Experiment gives Ba2SnO4 (I4/mmm) a density of 6.4 g/cm³ (nanostructure, experimental, nanocrystalline powder, hydrostatic in toluene). r²SCAN predicts that K2NiF4-type barium orthostannate has a theoretical density of 6.60 g/cm3, an energy relative to the most stable decomposition products of -30 meV per atom and an atomization energy per atom of 5.28 eV/atom.
r²SCAN predicts that hexagonal Ca$_4$Bi$_2$O$_9$ in P6$_3$/m, No. 176 has a theoretical density of 5.01 g/cm3, an energy relative to the most stable decomposition products of 84 meV per atom and an atomization energy per atom of 4.74 eV/atom.
r²SCAN gives the dysprosium cobalt silicide DyCo2Si2 in I4/mmm, tetragonal a theoretical density of 7.79 g/cm3, an energy relative to the most stable decomposition products of -94 meV per atom and a total density of states (TDOS) at E$_F$ of 0.43 per eV per atom.
r²SCAN predicts that Sc2Ti2Cu2O in I4/mmm has a theoretical density of 5.05 g/cm3, an energy relative to the most stable decomposition products of 62 meV per atom, an atomization energy per atom of 5.01 eV/atom and a total density of states (TDOS) at E$_F$ of 0.22 per eV per atom.
r²SCAN gives Ti$_2$Ta$_2$AlC$_3$ MAX phase a theoretical density of 8.66 g/cm3, an energy relative to the most stable decomposition products of 33 meV per atom, an atomization energy per atom of 7.26 eV/atom and a total density of states (TDOS) at E$_F$ of 0.53 per eV per atom.
vdW-DF-cx gives trigonal Mg$_2$Zr$_2$N in P-3m1, No. 164 a theoretical density of 4.33 g/cm3, an energy relative to the most stable decomposition products of 32 meV per atom and a total density of states (TDOS) at E$_F$ of 0.58 per eV per atom.
r²SCAN predicts that tetragonal Ti$_3$In in I4/mmm, No. 139 has a theoretical density of 5.88 g/cm3, an energy relative to the most stable decomposition products of -21 meV per atom, an atomization energy per atom of 4.31 eV/atom and a total density of states (TDOS) at E$_F$ of 0.62 per eV per atom.
Measurements on Ti3P (P42/n) find a density of 4.64 g/cm³ (X-ray). GGA-PBEsol gives orthorhombic Ti$_3$P in Cmcm, No. 63 a theoretical density of 4.82 g/cm3, an energy relative to the most stable decomposition products of 35 meV per atom and a total density of states (TDOS) at E$_F$ of 0.90 per eV per atom.
r2SCAN+rVV10 predicts that tetragonal Tl$_2$BeIn$_4$F$_8$ in P-4n2, No. 118 has a theoretical density of 5.44 g/cm3, an energy relative to the most stable decomposition products of 69 meV per atom and an atomization energy per atom of 3.94 eV/atom.
r²SCAN gives hexagonal Ti$_2$Ge in P-62m, No. 189 a theoretical density of 5.74 g/cm3, an energy relative to the most stable decomposition products of -4 meV per atom, an atomization energy per atom of 5.09 eV/atom and a total density of states (TDOS) at E$_F$ of 0.54 per eV per atom.
r²SCAN predicts that orthorhombic TiNi$_5$Al$_2$ in Cmmm, No. 65 has a theoretical density of 6.98 g/cm3, an energy relative to the most stable decomposition products of 105 meV per atom, an atomization energy per atom of 4.86 eV/atom and a total density of states (TDOS) at E$_F$ of 0.62 per eV per atom.
r²SCAN gives zeta-Ta4C3 in R-3m a theoretical density of 14.68 g/cm3, an energy relative to the most stable decomposition products of -2 meV per atom, an atomization energy per atom of 8.52 eV/atom and a total density of states (TDOS) at E$_F$ of 0.20 per eV per atom.
r2SCAN+rVV10 predicts that Ba4PdN2Br in R-3m has a theoretical density of 5.86 g/cm3, an energy relative to the most stable decomposition products of 151 meV per atom, an atomization energy per atom of 3.99 eV/atom and a total density of states (TDOS) at E$_F$ of 0.15 per eV per atom.
r²SCAN predicts that cubic Co$_2$BeSi in Fm-3m, No. 225 has a theoretical density of 6.86 g/cm3, an energy relative to the most stable decomposition products of -53 meV per atom, an atomization energy per atom of 4.96 eV/atom and a total density of states (TDOS) at E$_F$ of 0.28 per eV per atom.
r2SCAN+rVV10 gives orthorhombic In$_2$ClF in Pmc2$_1$, No. 26 a theoretical density of 4.84 g/cm3, an energy relative to the most stable decomposition products of 67 meV per atom and an atomization energy per atom of 3.26 eV/atom.
r²SCAN gives orthorhombic Mg$_2$Zn$_2$InNS$_4$ in Pca2$_1$, No. 29 a theoretical density of 3.68 g/cm3, an energy relative to the most stable decomposition products of 39 meV per atom and an atomization energy per atom of 3.58 eV/atom.
When WC (P-6m2) is measured, the density is 15630 kg/m³ (hexagonal) and the cohesive energy is 376 kcal/mol. r²SCAN predicts that α-tungsten carbide has a theoretical density of 15.61 g/cm3, an energy relative to the most stable decomposition products of -172 meV per atom, an atomization energy per atom of 7.97 eV/atom and a total density of states (TDOS) at E$_F$ of 0.14 per eV per atom.
r²SCAN gives cubic Fe$_6$Be$_2$N in Fm-3m, No. 225 a theoretical density of 6.43 g/cm3, an energy relative to the most stable decomposition products of 369 meV per atom, an atomization energy per atom of 4.48 eV/atom and a total density of states (TDOS) at E$_F$ of 0.45 per eV per atom.
Measurements on KTaO3 (Pm-3m) find a density of 7.013 g/cm³ (perovskite type, X-ray cell volume). r²SCAN gives KTaO3 in Pm-3m a theoretical density of 7.01 g/cm3, an energy relative to the most stable decomposition products of -86 meV per atom and an atomization energy per atom of 6.39 eV/atom.
Experiment gives LaAlO3 (R-3c) a density of 6.532 g/cm³ (perovskite, from unit-cell volume). r²SCAN gives rhombohedral lanthanum aluminate a theoretical density of 6.51 g/cm3, an energy relative to the most stable decomposition products of -69 meV per atom and an atomization energy per atom of 6.83 eV/atom.
r²SCAN predicts that CdIn3GeN5 in P21 has a theoretical density of 6.83 g/cm3, an energy relative to the most stable decomposition products of 8 meV per atom and an atomization energy per atom of 3.71 eV/atom.
r²SCAN gives cubic Sc$_3$MgO in Pm-3m, No. 221 a theoretical density of 3.24 g/cm3, an atomization energy per atom of 4.65 eV/atom and a total density of states (TDOS) at E$_F$ of 0.518 per eV per atom.
r²SCAN predicts that rhombohedral ZrSi$_2$N$_4$ in R-3m, No. 166 has a theoretical density of 4.28 g/cm3 and an atomization energy per atom of 6.07 eV/atom.
r²SCAN predicts that tetragonal Be$_5$Zn$_7$P$_8$ in P-4m2, No. 115 has a theoretical density of 3.87 g/cm3, an energy relative to the most stable decomposition products of 31 meV per atom and an atomization energy per atom of 3.09 eV/atom.